{"formula": "Ba2BiSbO2Te3", "sg": "#8", "xc": "HSE06 hybrid DFT", "remark": "doubtful: it includes the strain energy of another functional's geometry", "mixing energy relative to Ba2Bi2O2Te3 and Ba2Sb2O2Te3 in the C2/m structure [meV/atom]": -0.389}